Computed values

With DFT-LDA, we obtain for Ti2Pd2Au2InAl (space group #115) a density of states within about 0.4 eV of the Fermi level of 0.631 states/eV per atom.
Calculations on the AgZn2AlSe4(100) surface (space group #121) (5.8 Å thin film) with HISS yield an ionization energy of 6.61 eV.
With DFT (r2SCAN), we obtain for a neutral Ga vacancy (site 2 of 3) in Sc2RhGa8 (space group Cmmm) (33-atom cell) a density of states within about 0.4 eV of the Fermi level of 0.325 states/eV per atom.
With DFT-LDA, we obtain for the CaLaNiCu(110) surface (space group #38) (7.1 Å thin film) (remark: doubtful: it includes the strain energy of another functional's geometry) a surface energy of 0.94 J/m².
With SevenNet-l3i5 (machine-learned potential), we obtain for a neutral Pd-on-Ge antisite in La2Pd5Ge2 (space group P4/mmm) (36-atom cell, from the pure elements) a formation energy of 0.25 eV.
Calculations on Ti3NiS6 (space group #163) with PBEsol+DMFT yield a largest lasting moment of a d shell in the paramagnet of 0.322 μB and a largest instantaneous moment of a d shell of 1.502 μB.
With HISS, we obtain for Cu10Hg4AlGa (space group #65) (remark: doubtful: the cell and its end members may not have kept one structure) an energy of mixing from Cu5Hg2Al and Cu5Hg2Ga in the I4/mmm structure of 0.370 meV/atom.
With DFT (r2SCAN), we obtain for a neutral Sn interstitial in Mg4SnSiO8 (space group P3m1) (42-atom cell, from the pure elements) a formation energy of 3.58 eV.
With optPBE-vdW, we obtain for a (110)-cut slab of ScRu2Bi (~9 Å thick) (remark: doubtful) a density of states within about 0.2 eV of the Fermi level of 0.715 states/eV per atom.
With LDA+U, we obtain for a free-standing 2D crystal of MnS2O6F2 (space group #147) (number of layers: 3) a largest spin moment on one atom of 4.643 μB and a hole mass (harmonic mean over directions) of 1.905 m_e.
Calculations on Hf_Nb (next to 3 C and 3 N) in Nb2MoCN2 (space group #156) (substituted fraction x = 1/8) with r²SCAN-L yield a density of states within about 0.4 eV of the Fermi level of 0.261 states/eV per atom.
Calculations on Al substituting for Zn (next to 10 Zn) in MgHfZn11 (space group P-1) (1 in 22) with DFT (r2SCAN) yield a substitution energy of 0.15 eV.
With vdW-DF2, we obtain for a (11-20)-cut slab of IrB (≈14 Å thick, Ir → Rh substitution at the outermost Ir sites) a work function of 5.44 eV.
Calculations on a (100) film of Sc2Ni2In (about 7 Å thick (on the ordered crystal's own axes)) with DFT-LDA yield a work function of 3.63 eV.
Calculations on the Fe2PtPdNi2(110) surface (space group #123) (5.6 Å thin film) with HISS (remark: doubtful) yield a spin polarisation near the Fermi level of -16.94 %.
Calculations on W5Al2C3 (space group R-3m) with hybrid DFT (HSE06) (remark: doubtful: the cell's symmetry or starting geometry may have kept it from a lower structure) yield a density of states within about 0.4 eV of the Fermi level of 0.518 states/eV per atom.